First-principles data

[r²SCAN+D3(BJ)] lithium copper sulfide (LiCuS) (F-43m): lowest Γ-point phonon frequency excluding acoustic modes (imaginary reported as negative) = 168.0 cm-1, average high-frequency dielectric constant = 6.473
[GGA-PBE] hafnium platinum sulfide (HfPtS4), free-standing 2D crystal: lowest Γ-point phonon frequency excluding acoustic modes (imaginary reported as negative) = -81.38 cm-1
[MACE-MPA-0 (machine-learned potential)] titanium niobium tantalum carbide (TiNb2TaC4) (P2/m): lowest Γ-point phonon frequency excluding acoustic modes (imaginary reported as negative) = 117.6 cm-1
[r²SCAN] ordered Mg0.5Zn0.5O (R-3m), ε_[11-20] = -1.5%, uniaxial: lowest Γ-point phonon frequency excluding acoustic modes (imaginary reported as negative) = 110.5 cm-1, average high-frequency dielectric constant = 3.749, direction-averaged n(0) = 1.936